Computed values

KNaGa2Se4 (I422) by r²SCAN+rVV10 → lowest optic-mode frequency ω_opt,min 56 1/cm, wavenumber of the highest vibrational mode at the Brillouin zone center with TO–LO splitting 281 1/cm, in-phase vibration frequency of Na and its periodic replicas 96 1/cm
Li3MoO4 (Pc) by r²SCAN+U → magnetic moment 0.12 μB/atom
LiZr5Te4 (I-4) by r²SCAN+rVV10, from the Fermi surface → average plasma frequency 2.28 eV
La6Ge2I7 (C2/m) by r²SCAN+rVV10 → average volume per atom 38.0 Å^3/atom
rhombohedral caesium germanium chloride by PBEsol, for one domain at 0 K → magnitude of the longitudinal piezoelectric coefficient d33 along c 29.4 pC/N
BaAu2Sb2 (I4/mmm) by r²SCAN, from the optical spectrum → intraband plasma energy ħω_p 5.69 eV
MgNiF6 (P312) by r²SCAN+U → D_calc 3.87 g/cm3, formation energy ΔEcp relative to the most competing phases 17 meV atom⁻¹
Li5Al3Si2P2 (P-4m2) by DD-r²SCANH → calculated VBM–CBM gap 1.14 eV
BaIr2In6Ga3 (P6/mmm) by r2SCAN → E_form -0.50 eV per atom
TcRuSi2 (Fm-3m) by time-dependent LDA → energy of the dominant peak in the electron energy-loss spectrum from time-dependent DFT 24.3 eV
ZnBe4S5 (C2) by HSE06 → calculated min. direct gap 4.10 eV, D_calc 2.84 g/cm3, formation energy ΔEcp relative to the most competing phases 22 meV atom⁻¹
antifluorite disodium oxide by r²SCAN+rVV10 → E_form -1.38 eV per atom; vs experiment: formation enthalpy -99 kcal/mol (298 K)
Rb2HgSe2 (Pbam) by r2SCAN → optical dielectric constant 3.95
Ba2Cu2I (P-6m2) by PBEsol → resistivity ρ at 300 K 56.1 micro-ohm cm
Ba3Nb8O21 (P6_3/mcm) by r2SCAN → D_calc 5.59 g/cm3, formation energy ΔEcp relative to the most competing phases 29 meV atom⁻¹, E_coh 6.68 eV per atom, DOS(EF) 0.24 per eV per atom
AcSbTe3Se (P4/nmm) by r²SCAN+rVV10 → solar absorptance αs (flat surface) 31 %, plasmonic quality factor −ε1/ε2 at 633 nm 1.13, reflectivity at 633 nm 72 %
BiAlWO6 (P3) by r²SCAN+D4 → E_form -2.37 eV per atom
Li2Be(CN2)2 (P42/nnm) by HSE06 → calculated VBM–CBM gap 5.34 eV
trisodium hexafluoroaluminate (Pa-3), spin-unpolarized by r²SCAN+rVV10 → D_calc 2.57 g/cm3, E_coh 4.60 eV per atom; vs experiment: Na3AlF6 (monoclinic, P21/c): density 2.9 g/cm³ (293 K)
Si2(CN2)N2 (Aea2) by r²SCAN+rVV10 → D_calc 2.25 g/cm3, formation energy ΔEcp relative to the most competing phases 101 meV atom⁻¹, E_coh 6.02 eV per atom
chromous chloride (P4_2/mnm) by r²SCAN+rVV10 → D_calc 2.99 g/cm3, formation energy ΔEcp relative to the most competing phases 7 meV atom⁻¹, E_coh 3.56 eV per atom; vs experiment: CrCl2 (Pnnm): density 2.9 g/cm³ (298 K), cohesive energy 3.58 eV per atom (heats of formation)
RuRhSb2 (P21/m) by r²SCAN+rVV10 → D_calc 10.13 g/cm3, formation energy ΔEcp relative to the most competing phases -11 meV atom⁻¹, E_coh 4.92 eV per atom, DOS(EF) 0.20 per eV per atom
RaBe2Cl6 (C2) by r²SCAN+rVV10 → average volume per atom 23.0 Å^3/atom
BeGa2O4 (P-3m1) by r²SCAN, averaged at 300 K → direction-averaged hole mass 1.30 m_0
BaPdSi (P2_13) by r²SCAN+rVV10 → D_calc 6.08 g/cm3, formation energy ΔEcp relative to the most competing phases -115 meV atom⁻¹, E_coh 4.63 eV per atom, DOS(EF) 0.22 per eV per atom
BaAu4As12 (Im-3) by a learned potential, Reuss's bound at 300 K, on a structure that the potential relaxed and DFT didn't → MLIP-predicted bulk modulus (Reuss average) at room temperature 85.1 GPa
chalcopyrite AgFeSe2 by a calculation of effective masses (r²SCAN on HSE06's structure, without spin-orbit coupling) → direction-averaged hole mass 0.87 m_0, lowest hole effective mass in any crystal direction 0.80 m_0, highest hole effective mass in any crystal direction 1.06 m_0, hole density-of-states effective mass 1.35 m_0, VB1–VB2 splitting at the VBM 0.14 eV, smallest energy separation to the next band among states near the valence band maximum 0.05 eV
CsCl-type rhodium monosilicide by r²SCAN, for the best-conducting or the mean polarisation → first plasmon energy Ep (best-conducting or mean polarisation) 21.68 eV
TlLuZrF10 (P2_1) by r2SCAN → average volume per atom 17.1 Å^3/atom
La4C3Br2 (C2/m) by r2SCAN → D_calc 5.89 g/cm3, E_coh 5.62 eV per atom, DOS(EF) 0.357 per eV per atom
Mg2CuZn3 (P6_3/mmc) by r2SCAN → D_calc 5.54 g/cm3, formation energy ΔEcp relative to the most competing phases 13 meV atom⁻¹, E_coh 2.14 eV per atom, DOS(EF) 0.28 per eV per atom
NaSrAg2P2 (P-3m1) by r2SCAN → D_calc 4.87 g/cm3, formation energy ΔEcp relative to the most competing phases 63 meV atom⁻¹, E_coh 3.12 eV per atom, DOS(EF) 0.22 per eV per atom